Calculations on cubic AlCNi3 (Pm-3m, no. 221) with optB88-vdW yield a density of states within about 0.4 eV of the Fermi energy of 0.451 states/eV per atom. With MACE-MPA-0 (machine-learned potential), we obtain for tetragonal AgAu (P4/nmm, no. 129) (superlattice, 2/2 stacking) a cell volume per atom of 18.0 Å³/atom. With PBE+D3(BJ), we obtain for monoclinic HfZrTaNbS8 (Pm, no. 6) (superlattice, 2/2 stacking) a density of states within about 0.4 eV of the Fermi energy of 0.368 states/eV per atom. Calculations on a two-dimensional structure of MoS2 (2L, parallel orientation, S eclipsing S) with PET-OMAD-S+D3(BJ) (machine-learned potential) yield an interlayer binding energy Eb of the two sheets of 0.595 J m⁻².